r²SCAN+rVV10 run on Si(111) with a monolayer of H (one on each outermost Si atom), etch step (*Si)GeH3 + HF(g) + H2O(g) → *SiH + GeH3F(g) + H2O(g) (HF breaking the last Ge-Si back bond, with H2O as the proton's relay), simulation cell of 1.15 nm² finished: outward dipole difference per cell, μ_final − μ_initial, between the surfaces after and before the step, with any gaseous product desorbed = 0.00 e Å